At the HSE06 level, RbSb₄F₁₃ (P1) shows a computed least direct gap of 5.74 eV.

At the PBE level, Zr2ZnB2 (P-6m2) shows a density of 6.21 g/cm³, an energy above competing phases of 98 meV/atom, a cohesive energy of 5.83 eV/atom and a states at Fermi level of 0.57 per eV per atom.

According to a study of an altermagnet's splitting in HSE06 (with r²SCAN's k-mesh correction), AgKF₃ (Pnma) has a mean altermagnetic splitting in HSE06 of 0.003 eV.

According to HSE06, rhombohedral AlBiO₃ (R3c) has a computed least direct gap of 4.01 eV.